Computed values

1. InGaZnO4 (amorphous), Zn atom (bonded to 4 O; 3.68 Å from the defect) at interstitial H (charge -1; as H on metal; nearest metals Zn at 1.7 Å, Zn at 1.7 Å, Zn at 2.6 Å, Zn at 2.8 Å and Zn at 3.3 Å): r²SCAN (remark: not checked against measurements; a learned potential made the glass; usually not the lowest form at this charge; includes a lasting rearrangement of the glass; without the cell's charged background, about 0.2 eV higher per unit of positive charge; with the core hole its sign may differ) initial-state zinc 1s core-electron binding energy minus its mean value in the film without defects -0.19 eV, defect-induced initial-state shift in the Zn 1s binding energy of the same atom 0.14 eV
2. gas-phase reaction MnBr(CO)5⁻ → Mn(CO)5 + Br⁻: ωB97M-V//ωB97X-D3(BJ) (remark: not checked against measurements) dissociation energy D_0 0.94 eV
3. a single Ru adatom on Co(0001) with W in a quarter of its top layer: transition-state theory on r²SCAN+rVV10 with RPBE's prefactor (remark: not checked against measurements; functionals disagree on its spin; the added element's arrangement is assumed; only a scale, as the barrier is under 3 kT) hopping rate per path in the easiest direction at 250 °C 1.6e+11 s⁻¹, hopping rate per path in the easiest direction at 400 °C 3e+11 s⁻¹
4. electron-attachment-induced dissociation of gaseous TeBr into Te⁻ and a neutral bromine atom: PBE0-D3(BJ)//ωB97X-D3(BJ) (remark: not checked against measurements) thermochemical onset at 0 K 0.41 eV